Computed values

clean W(110) surface, surface W atom (bonded to H and 10 W; level with the adsorbate-free surface's top heavy atom; one of 2 alike) beside the adsorbed product of the step AlHMe2 → AlMe2* + H*, coverage = 0.88/nm2 / RPBE ΔSCF on r²SCAN+rVV10 geometries (remark: its lab check passed, but had no case like this; the product may have lower forms) / core-level W 4f7/2 binding energy (from the Fermi level, calibrated to one measured line): 31.21 eV / core-level W 4f7/2 binding-energy shift (relative to the substrate's own line): -0.19 eV